Computed values

asymmetric 38.8° grain boundary (-8 -11 10)/(16 -5 -2) (Σ95) in CsCl-type RuAl by r2SCAN -> maximum interstitial hole radius, hole centre to nearest atom centre 2.19 Å
acetylacetone (enol) adsorbed on amorphous Si3N4 with 4.3 NH2 and 4.3 NH per nm², molecular adsorption, coverage 0.86 nm⁻² by RPA+rSE@PBEsol//r2SCAN+rVV10 (remark: not checked against measurements; one small patch, and a learned potential made the glass; the surface is metastable, as it has a lower form) -> adsorption energy (negative if bound) -0.66 eV